Cu at the Σ7 (21-30) symmetric tilt boundary about [0001] in hcp Ru, substitutional solute on the Ru site, 1.64 atoms nm⁻²; r2SCAN + Landauer transport (remark: this method missed its lab check on pure metals' clean boundaries; may not be converged); solute-induced increase in specific grain boundary resistance: 0.039 fΩ m²; areal resistance: 0.615 fΩ m²; average electron reflection coefficient: 47.4 %; Landauer conductance per unit area: 0.7713 ×10¹⁵ S/m²
interstitial O impurity in the Σ23 (5 -14 3)/(-5 -13 6) asymmetric boundary of bcc Mo, misorientation angle 40.5°, MLIP stability rank 82/86 (rank 1 most stable), solute coverage 0.66 atoms/nm²; LAK + Landauer transport (remark: the same calculation in r2SCAN missed its lab check on pure metals' clean boundaries); solute-induced increase in specific grain boundary resistance: 0.093 fΩ m²; areal resistance: 1.07 fΩ m²; 1 − T̄ for electrons incident from the (5 -14 3) grain (T̄ = mean transmission probability): 56.0 %; 1 − T̄ for electrons incident from the (-5 -13 6) grain (T̄ = mean transmission probability): 55.2 %; Landauer conductance per unit area: 0.5204 ×10¹⁵ S/m²